Simulation summary

* Ni4Au3 in I4/mmm, (100) surface, 4.1 Å film: PBEsol+DMFT largest long-lived d-shell local moment in the paramagnetic state 0.761 μ_B, largest unscreened (instantaneous) d-shell local moment 1.033 μ_B, quasi-particle mass in units of the bare band mass 3.673
* AlAs$_3$Ga$_4$N$_2$(11$\bar{2}$0) in R3m, slab thickness = 3.7 Å: PBEsol E$_{vac}$ − E$_{VBM}$ 5.53 eV
* Ca2BeN2 in I4/mmm, (100) surface, 7.0 Å film: r2SCAN+rVV10 theoretical energy gap 0.00 eV
* Ge$_4$Ir$_3$Pt in Pm, Sb replacing Ge (next to 4 Ir and 2 Pt), 1/16 substitution: r²SCAN unit-cell parameter a 5.589 angstrom, b lattice parameter 3.626 angstrom, c lattice constant 6.312 angstrom, mean distance between the dopant and its 6 nearest neighbours 2.642 angstrom, volume change per atom 1.424 %
* Mg$_3$N$_8$Si$_3$Y$_2$ in Pm, Al replacing Si (site 2 of 2), 1/6 substitution: r²SCAN substitution energy 1.24 eV
* NiPtTa$_5$Ti in Pmm2: PET-OMat-S (machine-learned potential) V/N 16.7 A^3/atom
* CoNi$_2$ in P$\bar{3}$m1: WC E$_f$ -0.01 eV/atom
* pentacopper silicide in Cm, Ge replacing Si, 1/6 substitution: SG4 (remark: doubtful: it includes the strain energy of another functional's geometry) substitution energy 0.43 eV